{"compound": "cubic Al3Sc intermetallic", "space_group": "Pm-3m, #221", "system": "interstitial I, I takes a site of Al and pushes that atom out, under 1 bar each of HI and H2, if no compound forms", "method": "RPBE on rescaled r²SCAN geometries", "remark": "not checked against measurements; the small cell strains the interstitial, raising its energy", "log10 of the equilibrium concentration of dissolved I in atoms per host atom at 100 °C": -79.0, "log10 of the equilibrium concentration of dissolved I in atoms per host atom at 400 °C": -45.9, "log10 of the equilibrium concentration of dissolved I in atoms per host atom at 800 °C": -30.5}
{"compound": "cubic Cu", "space_group": "Fm-3m, #225", "system": "interstitial I, I takes a site of Cu and pushes that atom out, under 1 bar of I2, if no compound forms", "method": "PBEsol on rescaled r²SCAN geometries", "remark": "not checked against measurements; the small cell strains the interstitial, raising its energy", "log10 of the equilibrium concentration of dissolved I in atoms per host atom at 100 °C": -83.5, "log10 of the equilibrium concentration of dissolved I in atoms per host atom at 400 °C": -47.8, "log10 of the equilibrium concentration of dissolved I in atoms per host atom at 800 °C": -31.2}
{"compound": "cubic W", "space_group": "Im-3m, #229", "system": "interstitial I, under 1 bar each of HI and H2, if no compound forms", "method": "PBEsol on rescaled r²SCAN geometries", "remark": "not checked against measurements; the small cell strains the interstitial, raising its energy", "log10 of the equilibrium concentration of dissolved I in atoms per host atom at 100 °C": -192.4, "log10 of the equilibrium concentration of dissolved I in atoms per host atom at 400 °C": -108.9, "log10 of the equilibrium concentration of dissolved I in atoms per host atom at 800 °C": -70.0}
{"compound": "cubic Rh", "space_group": "Fm-3m, #225", "system": "I bound to a monovacancy, vacancies in equilibrium, under 1 bar each of HI and H2, if no compound forms", "method": "PBEsol on rescaled r²SCAN geometries", "remark": "not checked against measurements", "log10 of the equilibrium concentration of dissolved I in atoms per host atom at 100 °C": -36.1, "log10 of the equilibrium concentration of dissolved I in atoms per host atom at 400 °C": -22.3, "log10 of the equilibrium concentration of dissolved I in atoms per host atom at 800 °C": -15.8}